According to ωB97M-V//ωB97X-D3(BJ), the protonolysis reaction TaCl5 + CH3C(O)OH → Ta(CH3C(O)O)Cl4 + HCl in the gas phase (remark: this method missed its lab check on transition metals' reaction enthalpies) has a reaction enthalpy at 298 K of -44.4 kJ/mol, a Gibbs energy of reaction at 100 °C and 1 bar of -33.4 kJ/mol, a Gibbs energy of reaction at 200 °C and 1 bar of -30.4 kJ/mol, a Gibbs energy of reaction at 300 °C and 1 bar of -27.5 kJ/mol and a Gibbs energy of reaction at 400 °C and 1 bar of -24.7 kJ/mol.
According to r2SCAN+rVV10//rev-vdW-DF2, the reaction HCOOH* + Cl* → HCOO* + HCl* on Mo(321) precovered with 7.2 Cl per nm² (1.11 nm² cell) (remark: the same calculation in rev-vdW-DF2 missed its lab check on clean surfaces' barriers; the barrier may be too high, as the path starts above the reactants' lowest state; the layer rearranges into a higher form than its reference, and a lower one may exist) has a reverse activation barrier from the separately adsorbed products of 0.54 eV.
At the r2SCAN+rVV10 level, the reaction O-AlEt2* + H2O → O-AlEt(OH)* + C2H6 (co-reactant's ligand exchange; following O-H* + AlEt3 → O-AlEt2* + C2H6; the grafted Al is bonded to one O and one OH of the surface) on hydroxylated monoclinic HfO2(-111), with 2.3 terminal OH and 2.3 bridging OH per nm² (1.31 nm² cell) shows a H-C distance at the transition state (a bond that the reaction forms) of 1.37 Å, a Al-O distance at the transition state (a bond that the reaction forms) of 3.06 Å, a O-H distance at the transition state (a bond that the reaction breaks) of 1.26 Å, a Al-C distance at the transition state (a bond that the reaction breaks) of 2.14 Å and a lower bound on the transition state's imaginary frequency of 947 cm-1.
According to BEEF-vdW on rescaled rev-vdW-DF2 geometries, out-diffusion of B at Si-terminated MnP-structured RhSi(011) (cell axes b < a < c, 1.3 B per nm², starting at the favoured site 2.15–4.3 Å deep and ending at the favoured site ≤ 2.15 Å deep) (remark: not checked against measurements) has an overall barrier (without zero-point energy) of 1.11 eV.
At the rev-vdW-DF2 level, the band of the Si-O stretch of O bonded to Hf and Si (mixed with the Hf-O stretch of O bonded to Hf and Si; one mode per cell) at the reacting site before the step O-HfCl2(OH)* + H2O → O-HfCl(OH)2* + HCl (earlier: HfCl4 binds at O-H and loses Cl as HCl, then H2O replaces the grafted group's Cl with OH, releasing HCl) on α-cristobalite SiO2(101) slab bearing 4.9 single silanols (≡Si-OH) per square nanometer of surface (simulation cell of 1.6 nm²) shows a mean length of the stretching bonds of 1.634 Å.
At the DFT (r2SCAN) level, an Y–N defect pair (YHf–NO) in zircon-type hafnium silicate (most stable configuration of each charge state) (remark: not checked against measurements) shows a relaxation volume (charge 0) of 11.3 Å³.
At the transition-state theory on r2SCAN+rVV10 level, the ligand transfer F* + B(CH3)3 → CH3* + BF(CH3)2, which hands CH3 to the added Zr atom (originally bonded to 6 F) on β-ZrF4(100) decorated with a single ZrF4 unit (cell area 1.54 nm²) (remark: this method missed its lab check on barriers; a lower path may exist; the products lie above the transition state) shows a log10 of the rate of crossing the barrier in s⁻¹ (from the gas at 1 Torr, per free site, 150 °C) of -4.1, a log10 of the rate of crossing the barrier in s⁻¹ (from the gas at 1 Torr, per free site, 250 °C) of -3.5, a log10 of the rate of crossing the barrier in s⁻¹ (from the gas at 1 Torr, per free site, 350 °C) of -3.1, a log10 of the rate constant of crossing the barrier in s⁻¹ (from the adsorbed state, 150 °C) of 4.4, a log10 of the rate constant of crossing the barrier in s⁻¹ (from the adsorbed state, 250 °C) of 5.7 and a log10 of the rate constant of crossing the barrier in s⁻¹ (from the adsorbed state, 350 °C) of 6.5.
According to DFT (r2SCAN), one additional He atom incorporated in an amorphous Ta36Si14N50 matrix (averaged over the simulated samples) (remark: not checked against measurements; a cell of the glass isn't fully settled; the glass itself settled at a site, which makes this unsure; a most stable site has a host atom moved to another place, and a lower one may have been missed; a learned potential made the glass) has a zero-point correction to the solution energy at the most stable site (from He gas) of 0.07 eV.
At the RPBE level, an isolated Ni adatom at the B-type step (triangular microfacet) on Zn(0001) (remark: the same calculation in r2SCAN+rVV10 missed its lab check on metal adatoms; the adatom is metastable, as it's lower once it enters or rearranges the surface) shows an adsorption energy at the step's foot, from the free atom (negative if bound) of -3.669 eV.
According to DFT-PBEsol, perovskite PbTiO3 with 4 Zr for Ti in 8 formula units (one quasi-random cell, stress-free, space group Cc, pseudocubic axes a ≤ b ≤ c) (remark: not checked against measurements; includes local shifts around the defects) has a mean polar displacement of Ti along a of 0.110 Å, a mean polar displacement of Ti along b of 0.193 Å and a mean polar displacement of Ti along c of 0.193 Å.
At the harmonic transition-state theory on rev-vdW-DF2 level, Si2H6* dissociation to SiH3SiH2* + H* on F/Ir(211) with 12.8 F atoms/nm² (A = 1.09 nm²) (remark: this method missed its lab check on clean surfaces' barriers; the layer rearranges into a higher form than its reference, and a lower one may exist; a pose with a barely broken bond is lower; an adsorbed state may be short-lived; it may split as it lands; the barrier may be too low, as DFT didn't follow the whole path; an earlier saddle may be higher) shows a log10 of the forward rate constant in s⁻¹ (200 °C) of 11.4, a log10 of the forward rate constant in s⁻¹ (300 °C) of 11.7 and a log10 of the forward rate constant in s⁻¹ (400 °C) of 12.0.
At the HSE06 ΔSCF on r2SCAN+rVV10 geometries level, an N atom (bonded to 2 C and Zr, and to Zr of the surface; one of 2 alike) of intact adsorbed ZrCp(NMe2)3 on OH-terminated m-ZrO2(-111) (4.5 bridging OH nm⁻²) (0.75 nm⁻² coverage) (remark: not checked against measurements; partly dissociated, with a bond stretched by over 18%; a bond of the surface opens) shows a core-level N 1s binding-energy shift (relative to N bonded to 2 C and Zr in gaseous ZrCp(NMe2)3, a mean over 3 such atoms) of -0.25 eV.
According to ωB97M-V/SMD//B3LYP-D4, the aqueous cleavage of the Si-O bond of Si(OSiH3)2(O⁻)-OSiH3 (a cluster model of SiO2 in an alkali) by water (3 additional explicit water molecules, pure water, associative mechanism) (remark: this method missed its lab check) has an electronic energy of the reactant complex relative to the separated reactants of -58.0 kJ/mol, an electronic energy of the first transition state relative to the separated reactants (Si-O forms and H transfer) of -5.4 kJ/mol, an electronic energy of the intermediate relative to the separated reactants (adduct) of -61.3 kJ/mol, an electronic energy of the second transition state relative to the separated reactants (Si-O breaks) of -24.2 kJ/mol and an electronic energy of the product complex relative to the separated reactants of -51.4 kJ/mol.
At the r2SCAN+rVV10 level, an As dangling bond (backed by one As, one Ga and one In) near the interface of Al2O3 on As-terminated In0.5Ga0.5As(001) (1.4 Å into the In0.5Ga0.5As from interface 2, the lower As-terminated (001) face of In0.5Ga0.5As against Al2O3, total charge 0, reaction: among the atoms of As• + H2S, a step that forms As-S) (remark: one path at one site in one model; a more direct path may be much lower; a doubtful saddle; no saddle lies above both ends; not checked against measurements) shows an energy of the transition state relative to the neutral dangling bond alone and H2S in the gas of -0.54 eV.
According to r2SCAN+rVV10//rev-vdW-DF2, SiH2Cl2* scission to SiHCl2* + H* on Si-terminated CoSi2 (111) precovered by 4.0 C5H5 (Cp) nm⁻² (A = 1.49 nm²) (remark: the same calculation in rev-vdW-DF2 missed its lab check on clean surfaces' barriers; the layer has a lower arrangement that the search missed; the layer rearranges into a higher form than its reference, and a lower one may exist) has an activation barrier from the adsorbed reactant of 1.11 eV and an energy of the transition state relative to the gas-phase reactant of 0.67 eV.
At the DFT (r2SCAN) level, iron monoaluminide (FeAl) (Pm-3m) (pure shear stress on the (112) plane in the [-1-11] direction) (remark: a lower, probably false magnetic state was set aside; run without spin, though a magnetic state lies lower at the highest stress; past the first instability in r2SCAN) shows a true shear stress (at 10.5% shear strain) of 8.56 GPa, a true shear stress (at 14% shear strain) of 10.9 GPa, a true shear stress (at 17.5% shear strain) of 12.8 GPa, a true shear stress (at 21% shear strain) of 14.5 GPa, a true shear stress (at 24.5% shear strain) of 15.8 GPa and a true shear stress (at 25.6% shear strain) of 15.9 GPa.